Computed values

Task: estimate the DFT-r2SCAN result for La2Ni2Zn (space group Cmmm).
Answer: imaginary part of the interband dielectric function at 3 eV 10 and imaginary part of the interband dielectric function at 5 eV 6.4

Q: What does DFT-r2SCAN give for BiZr8 (space group I4/mmm)?
A: The imaginary part of the interband dielectric function at 0.5 eV is 99, the imaginary part of the interband dielectric function at 0.75 eV is 68, the imaginary part of the interband dielectric function at 1 eV is 53, the imaginary part of the interband dielectric function at 1.25 eV is 37, the imaginary part of the interband dielectric function at 1.5 eV is 28 and the imaginary part of the interband dielectric function at 2 eV is 23.

Q: What does DFT-r2SCAN give for Ba2Ge3MgZn4 (space group P-4m2)?
A: The imaginary part of the interband dielectric function at 3 eV is 18 and the imaginary part of the interband dielectric function at 5 eV is 5.8.

Task: estimate the DFT-r2SCAN result for Fe3Ti2 (space group I4/mmm).
Answer: imaginary part of the interband dielectric function at 3 eV 20 and imaginary part of the interband dielectric function at 5 eV 8.9

Q: What does DFT-r2SCAN give for AlMgPd2 (space group Fm-3m)?
A: The imaginary part of the interband dielectric function at 0.5 eV is 4.3, the imaginary part of the interband dielectric function at 0.75 eV is 2.3, the imaginary part of the interband dielectric function at 1 eV is 1.4, the imaginary part of the interband dielectric function at 1.25 eV is 1.1, the imaginary part of the interband dielectric function at 1.5 eV is 0.97 and the imaginary part of the interband dielectric function at 2 eV is 2.7.

Task: estimate the r2SCAN+rVV10 result for Bi3Se4 (space group C2/m).
Answer: imaginary part of the interband dielectric function at 0.5 eV 10, imaginary part of the interband dielectric function at 0.75 eV 12, imaginary part of the interband dielectric function at 1 eV 9.0, imaginary part of the interband dielectric function at 1.25 eV 6.0, imaginary part of the interband dielectric function at 1.5 eV 5.6 and imaginary part of the interband dielectric function at 2 eV 13

Q: What does DFT-r2SCAN give for NiIn3 (space group Pnma)?
A: The imaginary part of the interband dielectric function at 3 eV is 20 and the imaginary part of the interband dielectric function at 5 eV is 4.2.

Task: estimate the DFT-r2SCAN result for AsC2Sc6Se3 (space group C2/m).
Answer: imaginary part of the interband dielectric function at 3 eV 9.7 and imaginary part of the interband dielectric function at 5 eV 10

Q: What does DFT-r2SCAN give for CaLa2Pd9 (space group R-3m)?
A: The imaginary part of the interband dielectric function at 3 eV is 14 and the imaginary part of the interband dielectric function at 5 eV is 7.2.

Task: estimate the DFT-r2SCAN result for Y6Al2ON (space group Fm-3m).
Answer: imaginary part of the interband dielectric function at 3 eV 8.8 and imaginary part of the interband dielectric function at 5 eV 5.8

Q: What does r2SCAN+rVV10 give for AsSbSn (space group P3m1)?
A: The imaginary part of the interband dielectric function at 3 eV is 3.8 and the imaginary part of the interband dielectric function at 5 eV is 1.8.

Task: estimate the DFT-r2SCAN result for LaPdCuSb2 (space group P4/nmm).
Answer: imaginary part of the interband dielectric function at 0.5 eV 70, imaginary part of the interband dielectric function at 0.75 eV 33, imaginary part of the interband dielectric function at 1 eV 26, imaginary part of the interband dielectric function at 1.25 eV 18, imaginary part of the interband dielectric function at 1.5 eV 20 and imaginary part of the interband dielectric function at 2 eV 18